Formula  Symmetry  Case  Theory  Remark  Result
Ga2Al2SnO8  C2/m  [001] axis strained uniaxially by +2%  DFT (PBE)  -  d_max from Sn to its first coordination shell 2.098 Å; average lateral strain -0.677 %
MnCoB2  P21/m  -  PET-OMat-S (machine-learned potential)  -  volume 8 Å³ per atom
ordered CuCl0.75Br0.25  P3m1  [1-100] axis strained uniaxially by +2.4%  DFT (PBEsol)  doubtful  average lateral strain -0.955 %
MoReS2Se2  P3m1  -  PBE+D3(BJ)  -  density of states N(E) averaged over approximately EF ± 0.4 eV 0.418 states/eV per atom
Ta2NbSi6  C222  -  DFT (PBEsol)  -  density of states N(E) averaged over approximately EF ± 0.2 eV 0.372 states/eV per atom
BiSbTe3  Cm  -  PBEsol+D3(BJ)  -  energy difference ΔE with respect to the C2/m arrangement having 56% dissimilar-atom pairs 1.017 meV atom⁻¹
cubic CaRuO3  Pm-3m  -  DFT (PBEsol)  -  mass density 5.418 g/cm^3; average distance from each atom to its closest neighbor 2.095 Å; unit-cell parameter a 3.870 Å; avg. NN distance at the Ca site (12 neighbors) 2.737 Å
MgAl2HfO6  R32  -  MACE-MPA-0 (machine-learned potential)  -  volume 10 Å³ per atom
boron nitride (BN)  P63/mmc  starting from the NiAs-type structure  DFT-LDA  doubtful: it includes the strain energy of another functional's geometry  energy difference ΔE with respect to the wurtzite phase 1724 meV atom⁻¹
AgCrP2Se6  -  2D form  r2SCAN meta-GGA  -  electron affinity (EA) 4.5 eV
Sr2ZrNbO6  P4/mmm  -  SevenNet-l3i5 (machine-learned potential)  -  Hill shear modulus 66.83 GPa; E_VRH 175.9 GPa; elastic stiffness c11 244.7 GPa; elastic stiffness c12 150.4 GPa; elastic stiffness c13 83.42 GPa; elastic stiffness c33 311.9 GPa
W2S3Se  P21/m  -  GW (G0W0 from PBE)  -  theoretical Eg 1.3 eV
niobium(IV) selenide (NbSe2)  -  2D form, ε_biax = -0.5% in plane  PET-OMat-S (machine-learned potential)  -  strain-induced change in total energy 0.508 meV atom⁻¹; average in-plane stress σ2D (+ tensile, − compressive) -0.477 N/m
MnFeCo3Pd3  R-3m  -  PET-OMat-S (machine-learned potential)  -  lowest Γ-point phonon frequency excluding acoustic modes (imaginary reported as negative) 52.51 cm-1
NbSSe  P-6m2  [0001] axis strained uniaxially by -1.5%  DFT (PBEsol)  -  theoretical Eg 0.0 eV
SrCaCr2O4  I4/mmm  -  SevenNet-0 (machine-learned potential)  not the ground state  volume 14 Å³ per atom
boron subphosphide (B6P)  R-3m  [0001] axis strained uniaxially by +0.5%  r2SCAN meta-GGA  -  theoretical minimum direct band gap 2.748 eV
γ-MgH2  Pbcn  -2% biaxial strain in the (001) plane  TPSS  -  me* 0.55 m0
Mo2SeTe3  -  sheet  r2SCAN meta-GGA  doubtful  ionisation energy 4.9 eV
BaMgOSe  Pm  -  SevenNet-l3i5 (machine-learned potential)  -  bulk elastic modulus 37 GPa
InAl2As3  P3m1  -  r2SCAN meta-GGA  -  volume 25 Å³ per atom
AgAu2In  F-43m  -  DFT (PBEsol)  without LO-TO splitting  maximum zone-center phonon frequency (no LO-TO splitting) 135 cm-1
BaSrZrTiO6  Pmm2  -  HSEsol  -  theoretical minimum direct band gap 4.003 eV
Ga2Al3P3As2  R3m  ε_biax = +1.5% in the (0001) plane  PBEsol+D3  -  theoretical minimum direct band gap 1.103 eV
SrSnTi2O6  Fm-3m  -  DFT (PBE)  -  ν (Hill average) 0.265; longitudinal sound velocity vl (polycrystalline) 7.490 km s⁻¹; polycrystalline transverse sound velocity 4.237 km s⁻¹; θD from the mean sound velocity 608.0 K
Y2ScInN4  C2/m  [001] axis strained uniaxially by +1.2%  DFT-LDA  -  strain-induced change in total energy 1.586 meV atom⁻¹; axial stress under uniaxial loading (tensile positive) 3.292 GPa
lanthanum monogermanide (LaGe)  Pnma  using the LaSi cell parameters  r2SCAN meta-GGA  -  density of states N(E) averaged over approximately EF ± 0.2 eV 0.738 states/eV per atom
Mg3CdN2I2  Cmm2  [010] axis strained uniaxially by +2.4%  DFT (PBEsol)  -  volume 22 Å³ per atom
ordered Zn0.5Hg0.5S  P-4m2  using the CdHgS2 cell parameters  DFT (PBEsol)  doubtful: the gap is so narrow that the bands may be inverted  directional harmonic mean hole mass ⟨1/mh*⟩⁻¹ 0.084 m0
ordered Cd0.5Zn0.5S  P3m1  +4.5% (11-20) biaxial strain, out-of-plane dimension fixed  DFT (PBEsol)  -  me* 0.12 m0
AuGa3  Pm-3n  -  DFT (PBEsol)  -  formation energy per atom 0.0 eV per atom
SeS2  C2  -  r2SCAN+D3(BJ)  doubtful  me* 1.53 m0